Crystal  System  Functional  Bader net atomic charge of the reacting Ru at the saddle point [e]  Bader net atomic charge of the reacting C at the saddle point [e]  Bader net atomic charge of the reacting H at the saddle point [e]
clean (0001) surface of ruthenium  reaction RuCp2 → C10H9Ru* + H* (by C-H scission; RuCp2 = bis(cyclopentadienyl)ruthenium) at a full inhibitor layer of bis(dimethylamino)dimethylsilane (bound by SiMe2(NMe2)2 → SiC6H17N2* + ½ H2; 1.9 per nm²), less one molecule per cell,, surface cell area 1.57 nm²  r2SCAN+rVV10  0.14  -0.28  -0.06